First-principles data

Formula; Space group; System; Method; Remark; Result
Mg-Rh-Zn compound MgRhZn; I4mm; -; HISS; -; density of states within about 0.4 eV of the Fermi level 0.207 states/eV per atom
CuMnZrS4; Imma; As substituting for S (next to 1 Cu, 1 Mn and 2 Zr), 1 in 16; DFT-HSE06; -; "density of states within about 0.4 eV of the Fermi level 0.222 states/eV per atom; spin polarisation near the Fermi level 85.41 %; net spin moment of the cell 15 μB; largest spin moment on one atom 4.153 μB"
Hf3Zr3ZnBi2; P31m; P substituting for Bi, 1 in 12; DFT-HSE06; -; density of states within about 0.4 eV of the Fermi level 0.433 states/eV per atom
Mg-Pd-Zn compound MgPd₂Zn; I4/mmm; neutral V_Zn defect, 32-atom cell; DFT-r2SCAN; -; density of states within about 0.4 eV of the Fermi level 0.241 states/eV per atom
Pd₅AgP (palladium silver phosphide); P4/mmm; Pt_Ag defect, 1 in 4; rMS-RPBEl; -; density of states within about 0.4 eV of the Fermi level 0.576 states/eV per atom
Ti₆CoS₂ (titanium cobalt sulfide); P31m; -; DFT-HSE06; -; density of states within about 0.4 eV of the Fermi level 0.457 states/eV per atom
BaW₂O₆ (barium tungsten oxide); C2/m; Mn_W defect, 1 in 8; DFT-PBEsol; -; "density of states within about 0.4 eV of the Fermi level 0.178 states/eV per atom; spin polarisation near the Fermi level 17.54 %; net spin moment of the cell 4.997 μB; largest spin moment on one atom 3.897 μB"
TaMnTe₂ (tantalum manganese telluride); P2₁/c; -; rVV10; -; "density of states within about 0.4 eV of the Fermi level 0.747 states/eV per atom; shear modulus (Hill average) 19.34 GPa; Young's modulus (Hill average) 51.38 GPa; Poisson's ratio (Hill average) 0.328"
SnGe₇C₂; I-4m2; neutral V_Ge defect (site 2 of 4), 50-atom cell; DFT-PBEsol; -; density of states within about 0.4 eV of the Fermi level 0.280 states/eV per atom
Sc-Ru-Ga compound ScRuGa; P-62m; neutral V_Sc defect, 27-atom cell; DFT (LDA); -; density of states within about 0.4 eV of the Fermi level 0.596 states/eV per atom
W₂MoGe₃Si₃; Fmm2; Al_Si defect (next to 1 Ge, 4 Mo, 4 Si and 1 W), 1 in 12; DFT-PBEsol; doubtful: it relaxed to a cell whose proportions differ from the given one's by over 8%; density of states within about 0.4 eV of the Fermi level 0.224 states/eV per atom
Nb₅SnGe₂ (niobium tin germanide); Fmmm; neutral Snᵢ defect, 32-atom cell; optB88-vdW; -; density of states within about 0.4 eV of the Fermi level 0.539 states/eV per atom
Ti3Mn8Ga; P3m1; V substituting for Ti (next to 1 Ga, 12 Mn and 3 Ti), 1 in 9; DFT-r2SCAN; -; density of states within about 0.4 eV of the Fermi level 1.045 states/eV per atom
L12 NbRu3; Pm-3m; Li substituting for Ru, 1 in 24; DFT-HSE06; -; density of states within about 0.4 eV of the Fermi level 0.800 states/eV per atom
Ca3Pt2Rh2Ge4; Immm; neutral Pt-on-Rh antisite, 33-atom cell; HSE12s; -; density of states within about 0.4 eV of the Fermi level 0.320 states/eV per atom
Hf₈CN₅; Cm; neutral V_Hf defect (site 6 of 8), 28-atom cell; DFT-PBEsol; -; density of states within about 0.4 eV of the Fermi level 0.397 states/eV per atom
cubic antiperovskite Ba₃SnN; -; Bi_Sn defect, 1 in 8; r2SCAN+SOC; -; density of states within about 0.4 eV of the Fermi level 1.049 states/eV per atom
Pd5Se2; P-1; -; DFT-PBEsol; -; density of states within about 0.4 eV of the Fermi level 0.646 states/eV per atom
InSbS2; R-3m; -; DFT-PBEsol; -; density of states within about 0.4 eV of the Fermi level 0.171 states/eV per atom
Hf₃ZrC₂N₂; C2/m; neutral V_C defect, 32-atom cell; DFT-HSE06; -; density of states within about 0.4 eV of the Fermi level 0.203 states/eV per atom
Ca-La-Ni compound Ca₃LaNi₈; R3m; neutral V_Ni defect (site 1 of 4), 36-atom cell; DFT (LDA); -; density of states within about 0.4 eV of the Fermi level 0.779 states/eV per atom
Hf-Zr-V compound HfZrV₄; F-43m; neutral Hf_V defect, 24-atom cell; MS-B86bl; -; density of states within about 0.4 eV of the Fermi level 1.744 states/eV per atom
Ga₃Al₂N₂Sb₂P; Cm; -; DFT (LDA); -; density of states within about 0.4 eV of the Fermi level 0.166 states/eV per atom
Ag-Sn compound Ag₂Sn; P-62m; neutral V_Ag defect (13-fold site), 27-atom cell; DFT-r2SCAN; -; density of states within about 0.4 eV of the Fermi level 0.308 states/eV per atom